Simulation summary

crystal  space group  case  theory  remark  DOS within ~0.4 eV of E$_F$ [states/eV per atom]
hexagonal Ti$_3$C$_2$Si  P6$_3$/mmc, no. 194  Nb-on-Ti substitution (3-fold site), 1 in 24  DFT-PBEsol  -  0.302
CsCl-type IrAl  -  W-on-Ir substitution, 1 in 16  MS-B86bl  doubtful: a missing or small moment may come from starting with too little spin, or none  0.269